Calculated properties

According to r²SCAN, Nb4B2SnAs (space group P-6m2) has a lattice constant a of 3.347 Å and a lattice constant c of 12.93 Å. At the GGA-PBEsol level, scheelite lutetium vanadate shows a lattice constant a of 4.954 Å and a lattice constant c of 10.94 Å. According to r²SCAN, rhombohedral Ga2Mg3O6 (space group #160) has a lattice constant a of 3.215 Å and a lattice constant c of 40.66 Å. At the HSE level, orthorhombic sodium trifluorocuprate (NaCuF3) (space group #62) shows a lattice constant a of 5.902 Å, a lattice constant b of 7.472 Å, a lattice constant c of 5.454 Å, a density of 3.963 g/cm³, a mean distance to the nearest neighbour of 1.984 Å and a shortest distance between two atoms of 1.881 Å. At the r²SCAN level, trigonal Ga2NiRh3 (space group #164) shows a lattice constant a of 4.206 Å, a lattice constant c of 5.152 Å, a density of 10.66 g/cm³, a mean distance to the nearest neighbour of 2.541 Å and a shortest distance between two atoms of 2.524 Å. At the r²SCAN level, a La-for-Y substitution in hexagonal yttrium selenide fluoride (YSeF) (space group #187) (substitution level 1/8) shows a lattice constant a of 4.002 Å, a lattice constant c of 4.039 Å, a mean distance from the doped site to its 3 nearest neighbours of 2.420 Å and a change in volume per atom of 2.224 %. According to GGA-PBEsol, orthorhombic TiMnInS3 (space group #63) (remark: not the ground state) has a lattice constant a of 3.388 Å, a lattice constant b of 12.81 Å and a lattice constant c of 9.456 Å. According to r²SCAN, C substituting for N in SrLaRh2N2 (space group P-4m2) (1 in 8) has a lattice constant a of 3.808 Å, a lattice constant c of 7.610 Å, a mean distance from the doped site to its 2 nearest neighbours of 1.837 Å and a change in volume per atom of 0.603 %. According to r²SCAN+D3(BJ), a N-for-S substitution in monoclinic Sn2ZrSSe5 (space group #8) (dopant: N, 16.7%) has a lattice constant a of 13.86 Å, a lattice constant b of 3.772 Å, a lattice constant c of 9.105 Å, a mean distance from the doped site to its 3 nearest neighbours of 2.105 Å and a change in volume per atom of -1.416 %. According to GGA-PBEsol, an Er-for-Al substitution in monoclinic AlGa2In3As6 (space group #6) (substitution level 1/4) has a lattice constant a of 7.205 Å, a lattice constant b of 4.190 Å, a lattice constant c of 10.27 Å, a mean distance from the doped site to its 4 nearest neighbours of 2.743 Å and a change in volume per atom of 1.599 %. At the rVV10 level, Ge substituting for As in Sb4AsTe7 (space group P-3m1) (1 in 4) shows a lattice constant a of 4.425 Å, a lattice constant c of 23.40 Å, a mean distance from the doped site to its 6 nearest neighbours of 3.051 Å and a change in volume per atom of 0.111 %. According to r²SCAN, an Au-for-Ni substitution in Ni3Sn-type InNi3 (substitution level 1/18) has a lattice constant a of 5.336 Å, a lattice constant c of 4.224 Å, a mean distance from the doped site to its 12 nearest neighbours of 2.686 Å and a change in volume per atom of 2.511 %. At the GGA-PBEsol level, S substituting for Cl in RbNbCl6 (space group R-3m) (1 in 24) shows a lattice constant a of 9.563 Å, a lattice constant c of 8.654 Å, a mean distance from the doped site to its nearest neighbour of 2.327 Å and a change in volume per atom of -0.939 %. According to r²SCAN, a Mn-for-Fe substitution in tetragonal Al3FeSi2 (space group #108) (substitution level 1/4) has a lattice constant a of 6.051 Å, a lattice constant c of 9.427 Å, a mean distance from the doped site to its 10 nearest neighbours of 2.460 Å and a change in volume per atom of 0.633 %. According to r²SCAN, Sn substituting for Zr in YZr2N3 (space group P-3m1) (1 in 8) has a lattice constant a of 3.337 Å, a lattice constant c of 8.139 Å, a mean distance from the doped site to its 6 nearest neighbours of 2.432 Å and a change in volume per atom of 2.410 %. According to r²SCAN, Si substituting for Al (site 5 of 7) in GaAl7P7As (space group Cm) (3.57% Si) has a lattice constant a of 25.42 Å, a lattice constant b of 3.890 Å, a lattice constant c of 6.714 Å, a mean distance from the doped site to its 4 nearest neighbours of 2.294 Å and a change in volume per atom of -0.610 %.